{"compound": "AlGaP2/SiGe heterostructure with a cation-first interface and −2% strain in SiGe", "method": "Our DFT code (PBE)", "remark": "positive if it keeps its carrier in the second material", "valence band offset (VBO) [eV]": 1.33, "CBM offset [eV]": 0.0242}
{"compound": "MgZnCd2Se4/GaInAs2 heterostructure with a cation-first interface and +0.25% strain in GaInAs2", "method": "VASP (PBE)", "remark": "positive if it keeps its carrier in the second material", "valence band offset (VBO) [eV]": 1.30}
{"compound": "Ga2In2AsSb3/InAs heterostructure with a cation-first interface and +0% strain in InAs", "method": "HSE06 with PBE spin-orbit shift and PBE potential alignment", "remark": "positive if it keeps its carrier in the second material", "valence band offset (VBO) [eV]": -0.544, "CBM offset [eV]": 0.398}
{"compound": "AlGaPAs/Ga4PAs3 heterostructure with a cation-first interface and +0% strain in Ga4PAs3", "method": "Our DFT code (PBE)", "remark": "positive if it keeps its carrier in the second material", "valence band offset (VBO) [eV]": 0.321, "CBM offset [eV]": 0.153}